{"compound": "SnCdTe2", "system": "two-dimensional (2D) nanosheet", "method": "DFT (PBE)", "orientationally averaged effective hole mass (harmonic average) [m_0]": 0.803}
{"compound": "MgCd2Zn2O5", "space_group": "C2/m, no. 12", "system": "-2.25% [100] uniaxial strain, lateral dimensions fixed", "method": "DFT (PBE)", "remark": "doubtful", "orientationally averaged effective hole mass (harmonic average) [m_0]": 1.245}
{"compound": "normal spinel CoGa2O4", "system": "-1% strain applied along the [110] axis", "method": "DFT (PBE)", "remark": "doubtful", "orientationally averaged effective hole mass (harmonic average) [m_0]": 3.291}
{"compound": "PbAs2S4", "space_group": "Pnma", "system": "at 4 GPa", "method": "DFT-LDA", "orientationally averaged effective hole mass (harmonic average) [m_0]": 0.615}
{"compound": "ordered WSe1.25Te0.75", "space_group": "Cm, no. 8", "method": "DFT (PBE)", "remark": "doubtful", "orientationally averaged effective hole mass (harmonic average) [m_0]": 0.965}
{"compound": "TiO2-II", "space_group": "Pbcn", "system": "+2% uniaxial strain along [010], other dimensions held", "method": "GFN1-xTB (tight binding)", "orientationally averaged effective hole mass (harmonic average) [m_0]": 1.103, "E_strained − E_unstrained [meV atom⁻¹]": 2.328, "uniaxial stress σ (positive in tension) [GPa]": 4.065, "observed": "unstrained TiO2 (anatase, I41/amd): hole mass 0.8 m_e (298 K)"}
{"compound": "PbZrO3", "space_group": "I4/m, no. 87", "system": "at the lattice parameters of PbTiO3", "method": "MS2", "orientationally averaged effective hole mass (harmonic average) [m_0]": 1.196}
{"compound": "α-MgSO4", "system": "-0.5% isotropic strain within the (001) plane", "method": "r2SCAN meta-GGA", "orientationally averaged effective hole mass (harmonic average) [m_0]": 2.085, "E_strained − E_unstrained [meV atom⁻¹]": 0.507, "mean in-plane stress σ∥ (positive = tensile) [GPa]": -1.083}